DFT results

formula, space group, system, method, remark, result
AlO₅ScSr₂, "Ima2, orthorhombic", holes, HSE06 with spin–orbit coupling, -, thermopower at 300 K for a doping level of 1e+18 cm⁻³ 602 uV/K; thermopower at 300 K for a doping level of 1e+19 cm⁻³ 404 uV/K; thermopower at 300 K for a doping level of 1e+20 cm⁻³ 215 uV/K; thermopower at 300 K for a doping level of 1e+21 cm⁻³ 74 uV/K
KP, P212121, holes, r2SCAN with spin–orbit coupling, -, thermopower at 300 K for a doping level of 1e+18 cm⁻³ 571 uV/K; thermopower at 300 K for a doping level of 1e+19 cm⁻³ 374 uV/K; thermopower at 300 K for a doping level of 1e+20 cm⁻³ 186 uV/K; thermopower at 300 K for a doping level of 1e+21 cm⁻³ 62 uV/K
boron thiophosphate, "I222, orthorhombic", electron carriers, HSE06 with spin–orbit coupling, -, thermopower at 300 K for a doping level of 1e+18 cm⁻³ -560 uV/K; thermopower at 300 K for a doping level of 1e+19 cm⁻³ -363 uV/K; thermopower at 300 K for a doping level of 1e+20 cm⁻³ -174 uV/K; thermopower at 300 K for a doping level of 1e+21 cm⁻³ -44 uV/K
L12 Al₃Lu, -, holes, r2SCAN with spin–orbit coupling, "The undoped crystal's own electrons and holes change the coefficient by 10 μV/K or more up to 10²¹ per cm³ at 300 K, up to 10²¹ at 600 K and up to 10²¹ at 900 K, and the second set's often at heavier doping and lower temperature too. Those values, of which some even have their sign reversed, hang on the overlap, and on giving electrons and holes the same relaxation time. r2SCAN can close a real gap. HSE06 gives these bands no gap", thermopower at 300 K for a doping level of 1e+18 cm⁻³ 0 uV/K; thermopower at 300 K for a doping level of 1e+19 cm⁻³ 0 uV/K; thermopower at 300 K for a doping level of 1e+20 cm⁻³ 0 uV/K; thermopower at 300 K for a doping level of 1e+21 cm⁻³ 0 uV/K
Ba₄O₈RhSb, "Cmmm, orthorhombic", electron carriers, HSE06 with spin–orbit coupling, -, thermopower at 300 K for a doping level of 1e+18 cm⁻³ -554 uV/K; thermopower at 300 K for a doping level of 1e+19 cm⁻³ -356 uV/K; thermopower at 300 K for a doping level of 1e+20 cm⁻³ -159 uV/K; thermopower at 300 K for a doping level of 1e+21 cm⁻³ -24 uV/K
H₈K₂MgN₄, "P2₁/c, monoclinic", electron carriers, HSE06 with spin–orbit coupling, -, thermopower at 300 K for a doping level of 1e+18 cm⁻³ -395 uV/K; thermopower at 300 K for a doping level of 1e+19 cm⁻³ -205 uV/K; thermopower at 300 K for a doping level of 1e+20 cm⁻³ -66 uV/K
Bi8Te9, R-3m, holes, HSE06 with spin–orbit coupling, -, thermopower at 300 K for a doping level of 1e+18 cm⁻³ 33 uV/K; thermopower at 300 K for a doping level of 1e+19 cm⁻³ 36 uV/K; thermopower at 300 K for a doping level of 1e+20 cm⁻³ 29 uV/K; thermopower at 300 K for a doping level of 1e+21 cm⁻³ 24 uV/K
YBi2InO6, P21/c, holes, HSE06 with spin–orbit coupling, -, thermopower at 300 K for a doping level of 1e+18 cm⁻³ 738 uV/K; thermopower at 300 K for a doping level of 1e+19 cm⁻³ 540 uV/K; thermopower at 300 K for a doping level of 1e+20 cm⁻³ 343 uV/K; thermopower at 300 K for a doping level of 1e+21 cm⁻³ 156 uV/K
Cu2MgO4, I41/a, electrons, r2SCAN with spin–orbit coupling, "The undoped crystal's own electrons and holes change the coefficient by 10 μV/K or more up to 10¹⁹ per cm³ at 900 K, and the second set's often at heavier doping and lower temperature too. Those values hang on the gap, and on giving electrons and holes the same relaxation time. r2SCAN usually makes a gap too narrow", thermopower at 300 K for a doping level of 1e+18 cm⁻³ -592 uV/K; thermopower at 300 K for a doping level of 1e+19 cm⁻³ -394 uV/K; thermopower at 300 K for a doping level of 1e+20 cm⁻³ -202 uV/K; thermopower at 300 K for a doping level of 1e+21 cm⁻³ -58 uV/K
Ba₂O₅Sc₂, "Pbam, orthorhombic", electron carriers, r2SCAN with spin–orbit coupling, -, thermopower at 300 K for a doping level of 1e+18 cm⁻³ -512 uV/K; thermopower at 300 K for a doping level of 1e+19 cm⁻³ -316 uV/K; thermopower at 300 K for a doping level of 1e+20 cm⁻³ -143 uV/K; thermopower at 300 K for a doping level of 1e+21 cm⁻³ -47 uV/K
wurtzite BeSe, P63mc, holes, r2SCAN with spin–orbit coupling, -, thermopower at 300 K for a doping level of 1e+18 cm⁻³ 432 uV/K; thermopower at 300 K for a doping level of 1e+19 cm⁻³ 244 uV/K; thermopower at 300 K for a doping level of 1e+20 cm⁻³ 112 uV/K; thermopower at 300 K for a doping level of 1e+21 cm⁻³ 34 uV/K
Cl₆Rb₂Se, "Fm-3m, cubic", electron carriers, HSE06 with spin–orbit coupling, -, thermopower at 300 K for a doping level of 1e+18 cm⁻³ -530 uV/K; thermopower at 300 K for a doping level of 1e+19 cm⁻³ -334 uV/K; thermopower at 300 K for a doping level of 1e+20 cm⁻³ -152 uV/K; thermopower at 300 K for a doping level of 1e+21 cm⁻³ -41 uV/K
Tb3WB7, Cmcm, electrons, r2SCAN with spin–orbit coupling, "The undoped crystal's own electrons and holes change the coefficient by 10 μV/K or more up to 10²¹ per cm³ at 300 K, up to 10²¹ at 600 K and up to 10²¹ at 900 K, and the second set's often at heavier doping and lower temperature too. Those values hang on the overlap, and on giving electrons and holes the same relaxation time. r2SCAN can close a real gap. In the DFT code and without spin-orbit coupling, HSE06 gives these bands no gap", thermopower at 300 K for a doping level of 1e+18 cm⁻³ -14 uV/K; thermopower at 300 K for a doping level of 1e+19 cm⁻³ -15 uV/K; thermopower at 300 K for a doping level of 1e+20 cm⁻³ -22 uV/K; thermopower at 300 K for a doping level of 1e+21 cm⁻³ -31 uV/K
Ag3PSe4, Pmn21, electrons, r2SCAN with spin–orbit coupling, "The undoped crystal's own electrons and holes change the coefficient by 10 μV/K or more up to 10¹⁸ per cm³ at 900 K, and the second set's often at heavier doping and lower temperature too. Those values hang on the gap, and on giving electrons and holes the same relaxation time. r2SCAN usually makes a gap too narrow. HSE06 gives these bands a gap of 1.40 eV", thermopower at 300 K for a doping level of 1e+18 cm⁻³ -280 uV/K; thermopower at 300 K for a doping level of 1e+19 cm⁻³ -112 uV/K; thermopower at 300 K for a doping level of 1e+20 cm⁻³ -34 uV/K
BiInS₂Se, "P2₁/m, monoclinic", holes, HSE06 with spin–orbit coupling, -, thermopower at 300 K for a doping level of 1e+18 cm⁻³ 685 uV/K; thermopower at 300 K for a doping level of 1e+19 cm⁻³ 487 uV/K; thermopower at 300 K for a doping level of 1e+20 cm⁻³ 290 uV/K; thermopower at 300 K for a doping level of 1e+21 cm⁻³ 104 uV/K
B₄BiH₃O₉, "P-1, triclinic", electron carriers, r2SCAN with spin–orbit coupling, "The electrons are so heavy that they may hop rather than move in bands, which the calculation assumes", thermopower at 300 K for a doping level of 1e+18 cm⁻³ -677 uV/K; thermopower at 300 K for a doping level of 1e+19 cm⁻³ -479 uV/K; thermopower at 300 K for a doping level of 1e+20 cm⁻³ -283 uV/K; thermopower at 300 K for a doping level of 1e+21 cm⁻³ -100 uV/K